DFT results

PBEsol predicts that Ba2SrCdTe4 in P2/m (remark: without LO-TO splitting) has an ω_max(Γ) of 141 cm^-1. r2SCAN gives U2Hf in P6/mmm an electronic density of states near the Fermi level (within about 0.2 eV) of 1.557 states/eV per atom and an average Fermi velocity of 2.267 10⁵ m/s.